First-principles data

rSCAN predicts that a sheet of SnGeO4 has a conduction band minimum below the vacuum level of 5.39 eV.
LDA gives a sheet of Sb4S3SeTe2 (uniaxial strain of -2.4% in the sheet plane, transverse to the shortest primitive vector) (remark: doubtful) a conduction band minimum below the vacuum level of 4.72 eV.
PW91 predicts that a sheet of molybdenum diselenide (MoSe2) has a conduction band minimum below the vacuum level of 3.98 eV.
PBEsol predicts that a sheet of MoSeTe (remark: doubtful) has a conduction band minimum below the vacuum level of 4.06 eV.
PBEsol predicts that a sheet of manganese(II) chloride (MnCl2) (remark: not the ground state) has a conduction band minimum below the vacuum level of 4.58 eV.
rev-vdW-DF2 predicts that a sheet of SnGeSeTe (uniaxial strain of +3% parallel to the shortest primitive vector) (remark: doubtful) has a conduction band minimum below the vacuum level of 4.22 eV.
PBEsol predicts that a sheet of Sn2S3Se (remark: doubtful) has a conduction band minimum below the vacuum level of 5.19 eV.
PBE predicts that a sheet of BiSb5Te9 (+1% uniaxial strain in its plane, at right angles to a shortest lattice vector) has a conduction band minimum below the vacuum level of 4.47 eV.
HSE06 predicts that a sheet of platinum diselenide (PtSe2) has a conduction band minimum below the vacuum level of 4.18 eV.
PBEsol gives a sheet of WSTe (remark: doubtful) a conduction band minimum below the vacuum level of 3.08 eV.
PBE gives a sheet of tungsten diselenide (WSe2) a conduction band minimum below the vacuum level of 3.54 eV.
LDA predicts that a sheet of ZrSSe (remark: doubtful) has a conduction band minimum below the vacuum level of 5.37 eV.
HSE06 predicts that a sheet of hafnium diselenide (HfSe2) has a conduction band minimum below the vacuum level of 4.77 eV.
PBE predicts that a sheet of In3Al2GaSe6 (+1.5% uniaxial strain along a shortest lattice vector) (remark: doubtful) has a conduction band minimum below the vacuum level of 4.57 eV.
HSE06@PBE predicts that a sheet of HfSSe (+0.8% uniaxial strain along a shortest lattice vector) has a conduction band minimum below the vacuum level of 4.58 eV.
HSE06 gives a sheet of NiO8Cl2 a conduction band minimum below the vacuum level of 4.44 eV.